First-principles data

According to HSE06, missing O atom with H added, near the boundary of amorphous La2O3 on amorphous SiO2 (0.5 Å deep in a-La2O3, measured from interface 1) (remark: one site in one model; includes a wider rearrangement of the stack; not checked against measurements) has a binding energy versus interstitial H 3.5 Å into amorphous SiO2, positive if bound, n-type limit with EF at the a-La2O3 CBM of 0.61 eV.